Simulation summary

| crystal | symmetry | case | method | result |
|---|---|---|---|---|
| PbRuO3 | Pm-3m, No. 221 | - | GGA-PBEsol | density of states within about 0.2 eV of the Fermi level 0.590 states/eV per atom; spin polarisation near the Fermi level -1.60 %; largest spin moment on one atom 0.994 μB |
| Pb2NbTiO6 | P4/mmm | +2.4% biaxial strain in the (110) plane | PET-OMat-S (machine-learned potential) | energy relative to the unstrained cell 12.27 meV/atom; mean in-plane stress, positive in tension 6.029 GPa |